## bare Ru(0001) slab, reaction AlMe3 → AlMe2* + Me* (AlMe3 = trimethylaluminium) at a full inhibitor layer of acetic acid (bound by AcOH → C2H3O2* + ½ H2; 7.6 per nm²), less one molecule per cell,, cell footprint 1.57 nm²
r2SCAN+rVV10 results
remark: not checked against measurements
energy change of reaction from isolated reactants to adsorbed products: -1.65 eV

## acetylacetone dissociation (Hacac* → acac* + H*) on Rh(211), Hacac: acetylacetone (enol), acac: acetylacetonate
r2SCAN+rVV10//rev-vdW-DF2 results
remark: not checked against measurements; the slab's lower magnetic state isn't used
ΔE_rxn (species adsorbed separately): -0.34 eV

## loss of one O atom from adsorbed CCCC(C)O to the surface, forming CCCCC* and O*, on Al-terminated CuAl2(001) (θ phase)
RPBE//rev-vdW-DF2 results
remark: not checked against measurements; the surface itself rearranges
ΔE_rxn (species adsorbed separately): -1.39 eV

## formation of cyclo[C(CH2CH3)CH2CH2CH2CH2CH2]* and H* from cyclo[CH(CH2CH3)CH2CH2CH2CH2CH2]* on the Mo(110) facet
optB88-vdW//rev-vdW-DF2 results
remark: not checked against measurements
ΔE_rxn (species adsorbed separately): 0.10 eV

## reaction HCl* → Cl* + H* on Si-terminated tetragonal MoSi2(112) precovered with 4.8 Cl per nm², 1.24 nm² of surface per periodic cell
rev-vdW-DF2 results
remark: not checked against measurements; the surface itself rearranges; the layer rearranges into a higher form than its reference, and a lower one may exist
ΔE_rxn (species adsorbed separately): -0.89 eV

## decomposition of chemisorbed or physisorbed Ni(CH2CHCH2) to surface-bound Ni(CH2CHCH) and H on Al/Ni-terminated NiAl(110)
rev-vdW-DF2 results
remark: this method puts whole depositions too far uphill
ΔE_rxn (species adsorbed separately): 0.55 eV

## 2×1-reconstructed Si(001), otherwise H-terminated, reaction BH2* + H* → BH* + H2(g) (elimination from an adsorbed fragment; the group's H leaves with the other site's H) at the two atoms of one dimer (Si-BH2 and Si-H), cell cross-section 2.36 nm² parallel to the surface
r2SCAN+rVV10 results
remark: not checked against measurements; the path's product lies well above the lowest
net reaction energy to the desorbed, separated products: 2.23 eV
pre-desorption reaction energy (to adsorbed products): 2.20 eV
E_des (product): 0.04 eV

## decomposition of chemisorbed or physisorbed AlHCl2 to surface-bound AlCl2 and H on Al/Sc-terminated Al3Sc(111)
RPBE//rev-vdW-DF2 results
remark: this method puts whole depositions too far uphill
ΔE_rxn (species adsorbed separately): -0.35 eV

## the reaction HCN* → CN* + H* on Sc/Si-terminated ScSi(010) (axes c < a < b)
r2SCAN+rVV10//rev-vdW-DF2 results
remark: not checked against measurements; the program warned about an electronic state
ΔE_rxn (species adsorbed separately): -0.69 eV

## bare W(110), reaction [C2H5O]* + HfI4 → I* + [C2H5O]HfI3 at a full inhibitor layer of ethanol (bound by EtOH → C2H5O* + ½ H2; 6.7 per nm²), 1.48 nm² cell
rev-vdW-DF2//r2SCAN+rVV10 results
remark: not checked against measurements; the separated products may be too high
ΔE_rxn (separated reactants → separated products): -1.08 eV

## amorphous HfO2 with 6.7 OH per nm², reaction O-H* + Hf(MeCp)2Me2 → O-Hf(MeCp)Me2* + MeCpH (Hf(MeCp)2Me2 = dimethylbis(methylcyclopentadienyl)hafnium) at a full inhibitor layer of acetic acid (bound by AcOH + OH* → C2H3O2* + H2O; 6.7 per nm²), less one molecule per cell,, 1.19 nm² cell
r2SCAN+rVV10 results
remark: not checked against measurements; a surface atom is drawn up, over an unknown barrier; one patch of a glass that a learned potential made
energy change of reaction from isolated reactants to adsorbed products: 0.10 eV
ΔE_rxn (separated reactants → separated products): 0.29 eV

## amorphous TiO2 with 4.1 OH per nm², reaction [C4H9S]* + Ti(NMe2)4 → NMe2* + [C4H9S]Ti(NMe2)3 (Ti(NMe2)4 = tetrakis(dimethylamido)titanium) at a full inhibitor layer of butanethiol (bound by BuSH + OH* → C4H9S* + H2O; 2.7 per nm²), 1.46 nm² cell
r2SCAN+rVV10 results
remark: not checked against measurements; one patch of a glass that a learned potential made
ΔE_rxn (separated reactants → separated products): 0.23 eV

## the reaction Mo(NH2)Cl* → Mo(NH2)* + Cl* on Mo/N-terminated β-Mo2N(001)
optB88-vdW//rev-vdW-DF2 results
remark: this method puts whole depositions too far uphill; the program warned about an electronic state
ΔE_rxn (species adsorbed separately): 0.73 eV

## Zr2Al2O7 (amorphous), reaction Al-O + NH3 → Al-NH2 + H-O of one molecule with one Al-O bond, single typical site, bond length 1.96 Å, target Al coordination: 5 O, leaving O coordination: 1 Al and 2 Zr, angles to the bond at O: 102°, 139°
PBE0-D3(BJ) on r2SCAN+rVV10 geometries results
remark: the same calculation in r2SCAN+rVV10 missed its lab check on reaction energies; a learned potential made the glass; other bonds change too; the search is unsure in glasses with a metal; the attacked bond doesn't fully break
energy change on reaction, starting from the free gas and the gas-free glass (negative when favoured): 1.38 eV

## clean Si(001)-(2×1) with its surface layer replaced by Ge, reaction P (second layer) + Ge (top layer) → P (top layer) + Ge (second layer) (direct exchange between the top two layers; the two bonded atoms swap places directly, with no adatom or vacancy to help), cell cross-section 2.36 nm² parallel to the surface
HSE06-D3(BJ)//r2SCAN+rVV10 results
remark: not checked against measurements
reaction energy (negative = exothermic): -0.12 eV

## SiOCH, modeled as methylated amorphous SiO2 with 2.8 Si-CH3 and 1.4 OH per nm², reaction O-H* + SiMe2(nBu)(NMe2) → O-SiMe2(nBu)* + HNMe2 (SiMe2(nBu)(NMe2) = butyl(dimethylamino)dimethylsilane), cell footprint 1.45 nm²
optB88-vdW//r2SCAN+rVV10 results
remark: not checked against measurements; one patch of a glass that a learned potential made; the slab may have a lower form
energy change of reaction from isolated reactants to adsorbed products: -1.82 eV
ΔE_rxn (separated reactants → separated products): -1.47 eV
byproduct desorption energy, E_des: 0.35 eV